Computed values

| Compound | Case | Method | Remark | Modulus of the in-plane polar displacement u_IP (cations relative to anions, slab centre) [angstrom] | Magnitude of the out-of-plane cation–anion polar displacement at the film center [angstrom] |
|---|---|---|---|---|---|
| free-standing TiO2(100) thin film (rutile, P42/mnm, 6 cation layers) | 2×2 cell, with 2 × (O added as a peroxide) on each face per 54 Å² cell | r²SCAN+rVV10 | not checked against measurements | 0.076 | 0.000 |